Computed values

Calculations on B on N's site in wurtzite GaN (space group P63mc) (charge -1, 1 unpaired electron) with GGA-PBEsol (remark: from a small supercell, whose images affect the defect strongly) yield a shortest B–Ga distance around B (×2) of 1.97 Å, a B–Ga stretching force constant for the 2 nearest Ga neighbors of 10.4 eV/Å², a 3rd shortest B–Ga interatomic distance of 1.97 Å, a B–Ga bond-stretching force constant k (3rd closest Ga atom) of 11.2 eV/Å², a B–Ga distance (4th nearest Ga atom) of 2.00 Å and a spring constant along the line from boron to the 4th closest gallium atom of 8.5 eV/Å².